Within G0W0 from r2SCAN, before the exciton, CaPr2Te4 (calcium praseodymium telluride) in I-42d, tetragonal (remark: 4f levels left out) is found to have a computed Eg (G0W0, no excitonic correction) of 2.14 eV.
Ba2PdZn in R3m was studied in r2SCAN+rVV10, where its density equals 5.00 g/cm^3 and its atomisation energy per atom equals 3.07 eV atom⁻¹.
Ag17CuIn9Al9O36 in P3m1, trigonal was studied in r2SCANh, where its heat of formation equals -1.62 eV atom⁻¹.
Within r2SCAN+rVV10, WAlGe in P3212 is found to have a shear modulus μ of 129 GPa and a modulus of elasticity in tension of 318 GPa.